Computed values

the reaction C2H2* → CHC* + H* on Al-terminated Al3Ta(110) by r2SCAN+rVV10//rev-vdW-DF2 (remark: not checked against measurements) → reaction energy with each species adsorbed separately 0.62 eV